First-principles data

DFT-r2SCAN run on tetragonal AgCuIn4 (space group I422) finished: calculated VBM–CBM gap = 0.00 eV
DFT-r2SCAN run on Mo3CrN4 (space group C2/m), at 15 GPa finished: calculated VBM–CBM gap = 0.00 eV
DFT-PBE run on pyrochlore lutetium titanate (space group Fd-3m) finished: calculated VBM–CBM gap = 2.46 eV
WC run on orthorhombic SiGe (space group Pmma), (100) biaxial strain, ε = +1.2% finished: calculated VBM–CBM gap = 0.16 eV; vs observed: Si0.5Ge0.5 (alloy, amorphous): optical gap 1.43 eV (film, hydrogenated a-Si,Ge:H, about 50 at.% Ge, magnetron sputtered, Tauc plot)